First-principles data

Within PBEsol+D3(BJ), Rb3Au3Sb2 (space group R-3m) (-1.5% uniaxial strain along [0001]) is found to have a hole effective mass m_h* harmonically averaged over directions of 0.325 m₀.

Mo4Se3S5 (space group Cm) (-1.2% biaxial strain in the (100) plane) was studied in GFN1-xTB (tight binding) (remark: doubtful: it relaxed to a cell whose proportions differ from the given one's by over 8%), where its hole effective mass m_h* harmonically averaged over directions equals 1.290 m₀, its E(ε) − E(0) equals 2.999 meV per atom and its avg. in-plane stress (+ = tension) equals -2.179 GPa.

Within DFT (PBEsol), GeSiO4 (space group #65) (+1.6% [100] uniaxial strain, lateral dimensions fixed) is found to have a hole effective mass m_h* harmonically averaged over directions of 1.276 m₀, an E(ε) − E(0) of 3.397 meV per atom and a σ (uniaxial, tension positive) of 8.370 GPa.

Within DFT (PBE), ZrHfGe2O8 (space group #6) is found to have a hole effective mass m_h* harmonically averaged over directions of 1.830 m₀.

Sn4SSe3 (space group #6) (+2% [001] uniaxial strain, lateral dimensions fixed) was studied in rev-vdW-DF2 (remark: doubtful), where its hole effective mass m_h* harmonically averaged over directions equals 0.380 m₀.

galena (lead sulphide) (+2.4% [001] uniaxial strain, lateral dimensions fixed) was studied in rev-vdW-DF2, where its hole effective mass m_h* harmonically averaged over directions equals 0.145 m₀. Experimentally, unstrained PbS (Fm-3m) has a hole mass of 0.1 m_e (approximate).

ZrHfBa2O6 (space group #123) ((110) biaxial strain, ε_∥ = -2.4%, ε_⊥ = 0) was studied in DFT (PBEsol) (remark: doubtful), where its hole effective mass m_h* harmonically averaged over directions equals 1.219 m₀.

Within r2SCAN+SOC, double perovskite CaBa2TeO6 (at p = 3 GPa) (remark: doubtful) is found to have a hole effective mass m_h* harmonically averaged over directions of 1.571 m₀.

Within AM05, AgCuCl2 (space group P3m1) (+3.6% biaxial strain in the (0001) plane) is found to have a hole effective mass m_h* harmonically averaged over directions of 1.096 m₀, an E(ε) − E(0) of 6.154 meV per atom and an avg. in-plane stress (+ = tension) of 1.256 GPa.

A two-dimensional structure of BiSb3S3Te3 (+1.5% in-plane biaxial strain) was studied in DFT (PBE) (remark: doubtful), where its hole effective mass m_h* harmonically averaged over directions equals 0.503 m₀.

Within DFT (PBE), PbCaF4 (space group #166) is found to have a hole effective mass m_h* harmonically averaged over directions of 5.165 m₀, a G_Hill of 25.51 GPa, a VRH Young's modulus of 68.41 GPa, a C11 of 98.67 GPa and a C12 of 55.74 GPa.

Within DFT (PBE), AlInSc2N4 (space group #47) ((001) biaxial strain, ε_∥ = +1.5%, ε_⊥ = 0) is found to have a hole effective mass m_h* harmonically averaged over directions of 0.305 m₀, an E(ε) − E(0) of 7.042 meV per atom and an avg. in-plane stress (+ = tension) of 6.763 GPa.

Within LAK, a two-dimensional structure of BiAs5Se2Te7 is found to have a hole effective mass m_h* harmonically averaged over directions of 0.342 m₀.

A sheet of TiBr2 was studied in r2SCAN meta-GGA, where its hole effective mass m_h* harmonically averaged over directions equals 2.166 m₀.

AgLiCSe3 (space group #9) was studied in revPBE (remark: doubtful), where its hole effective mass m_h* harmonically averaged over directions equals 1.028 m₀.

Zr3HfO8 (space group #139) was studied in DFT (PBEsol) (remark: doubtful), where its hole effective mass m_h* harmonically averaged over directions equals 0.704 m₀.

Within DFT (PBEsol), Zn2CdMgO4 (space group #156) (uniaxial strain ∥ [1-100]: -2%) is found to have a hole effective mass m_h* harmonically averaged over directions of 0.469 m₀, an E(ε) − E(0) of 1.643 meV per atom and a σ (uniaxial, tension positive) of -1.896 GPa.

SnGeO4 (space group #113) was studied in r2SCAN meta-GGA, where its hole effective mass m_h* harmonically averaged over directions equals 1.466 m₀, its G_Hill equals 119.3 GPa, its VRH Young's modulus equals 304.4 GPa, its C11 equals 288.7 GPa and its C12 equals 177.2 GPa.

Within DFT (PBEsol), AlYN2 (space group #156) is found to have a hole effective mass m_h* harmonically averaged over directions of 1.718 m₀.

Cd7S3Se2Te2 (space group #44) ((010)-plane biaxial strain: -1%) was studied in DFT (PBE), where its hole effective mass m_h* harmonically averaged over directions equals 0.157 m₀, its E(ε) − E(0) equals 1.601 meV per atom and its avg. in-plane stress (+ = tension) equals -0.718 GPa.

PbGeMoO6 (space group #149) was studied in r2SCAN meta-GGA, where its hole effective mass m_h* harmonically averaged over directions equals 0.655 m₀.

Within DFT (PBE), a two-dimensional structure of BiSbI6 (uniaxially strained by +1% along a shortest lattice vector) (remark: doubtful) is found to have a hole effective mass m_h* harmonically averaged over directions of 2.824 m₀.

Within r2SCAN meta-GGA, Rb2TaNbO6 (space group Pmm2) (at 5 GPa) (remark: doubtful) is found to have a hole effective mass m_h* harmonically averaged over directions of 1.449 m₀.

Within GFN1-xTB (tight binding), GeSi3 (space group #156) ((0001)-plane biaxial strain: -1.2%) is found to have a hole effective mass m_h* harmonically averaged over directions of 0.325 m₀, an E(ε) − E(0) of 3.733 meV per atom and an avg. in-plane stress (+ = tension) of -2.238 GPa.